First-principles data

Task: estimate the r²SCAN + Landauer transport result for N at the Σ7 STGB (boundary plane (21-30), tilt axis [0001]) in hcp Ru (interstitial impurity, 1.64 impurity atoms per nm²) (remark: this method missed its lab check on pure metals' clean boundaries).
Answer: specific resistance added to the clean boundary's 0.097 fΩ m², specific resistance 0.674 fΩ m², mean electron reflection probability 49.7 % and Landauer conductance per area 0.7378 ×10¹⁵ S/m²

Task: estimate the LDA + Landauer transport result for Co at the Σ5 (310)[001] symmetric tilt grain boundary in fcc Cu (substituting for Cu, 1.24 solute atoms per nm²) (remark: the same calculation in r2SCAN missed its lab check on pure metals' clean boundaries; the functionals differ widely on the added resistance; what a magnetic solute adds depends strongly on the functional; may not be converged).
Answer: specific resistance added to the clean boundary's 0.101 fΩ m², specific resistance 0.250 fΩ m², mean electron reflection probability 22.3 % and Landauer conductance per area 0.8922 ×10¹⁵ S/m²

Task: estimate the LAK + Landauer transport result for B at the Σ9 symmetric tilt GB in bcc Mo with boundary plane (114) and tilt axis [1-10] (interstitial impurity, 1.19 impurity atoms per nm²) (remark: the same calculation in r2SCAN missed its lab check on pure metals' clean boundaries).
Answer: specific resistance added to the clean boundary's -0.026 fΩ m², specific resistance 0.931 fΩ m², mean electron reflection probability 52.5 % and Landauer conductance per area 0.5637 ×10¹⁵ S/m²